Calculated properties

the reaction CH3Br* → CH3* + Br* on Mo(321); harmonic transition-state theory on rev-vdW-DF2 (remark: this method missed its lab check on barriers); log10 of the forward rate constant in s⁻¹ at 200 °C: 11.8; log10 of the forward rate constant in s⁻¹ at 300 °C: 12.0; log10 of the forward rate constant in s⁻¹ at 400 °C: 12.1; base-10 logarithm of the per-site reverse rate constant in s⁻¹ at 300 °C and unit coverages: -11.0; log10 of the probability of reaction per surface impingement from the gas at 300 °C: 0.0